DFT results

Bi4MoSi5O18 [Pm, monoclinic] | HSE06 hybrid DFT | volume: 14.5 Å³/atom